Computed values

PuNa2Br2Cl4 (space group C2/m); r2SCAN+U; Na-site Vzz 0.147 ×10²¹ V/m²; quadrupole asymmetry parameter for sodium 0.87; magnitude of the Na quadrupole coupling constant 0.370 MHz; Na NQR frequency ν_NQR (highest line) 0.207 MHz; Br-site Vzz 14.8 ×10²¹ V/m²; quadrupole asymmetry parameter for bromine 0.52
Fr2SnN6H12 (space group P-3); r²SCAN; Fr-site Vzz 14.3 ×10²¹ V/m²; quadrupole asymmetry parameter for francium 0.00; Sn-site Vzz -1.55 ×10²¹ V/m²; quadrupole asymmetry parameter for tin 0.00; N-site Vzz -6.65 ×10²¹ V/m²; quadrupole asymmetry parameter for nitrogen 0.65
In3Cu2Sr (space group P6/mmm); r²SCAN; Sr-site Vzz 2.87 ×10²¹ V/m²; quadrupole asymmetry parameter for strontium 0.00; magnitude of the Sr quadrupole coupling constant 21.2 MHz; Sr NQR frequency ν_NQR (highest line) 3.53 MHz; Cu-site Vzz -0.51 ×10²¹ V/m²; quadrupole asymmetry parameter for copper 0.00
Zn3Pt4MgSr2 (space group P-4m2); r²SCAN; Sr-site Vzz 0.76 ×10²¹ V/m²; quadrupole asymmetry parameter for strontium 0.12; magnitude of the Sr quadrupole coupling constant 5.60 MHz; Sr NQR frequency ν_NQR (highest line) 0.932 MHz; Mg-site Vzz 0.45 ×10²¹ V/m²; quadrupole asymmetry parameter for magnesium 0.00
CuLa7Br12 (space group R-3); r2SCAN+rVV10; Cu-site Vzz 1.89 ×10²¹ V/m²; quadrupole asymmetry parameter for copper 0.00; magnitude of the Cu quadrupole coupling constant 10.1 MHz; Cu NQR frequency ν_NQR (highest line) 5.04 MHz
Zn5Zr4Sc (space group P4/mmm); r²SCAN; Sc-site Vzz -1.16 ×10²¹ V/m²; quadrupole asymmetry parameter for scandium 0.00; magnitude of the Sc quadrupole coupling constant 6.16 MHz; Sc NQR frequency ν_NQR (highest line) 1.32 MHz
MgY14La (space group Amm2); r²SCAN; La-site Vzz -5.56 ×10²¹ V/m²; quadrupole asymmetry parameter for lanthanum 0.50; magnitude of the La quadrupole coupling constant 27.7 MHz; La NQR frequency ν_NQR (highest line) 5.78 MHz; Mg-site Vzz -0.41 ×10²¹ V/m²; quadrupole asymmetry parameter for magnesium 0.50
PaIn2Br6 (space group P21/c); r2SCAN+rVV10; In-site Vzz -1.45 ×10²¹ V/m²; quadrupole asymmetry parameter for indium 0.49; magnitude of the In quadrupole coupling constant 27.1 MHz; In NQR frequency ν_NQR (highest line) 4.43 MHz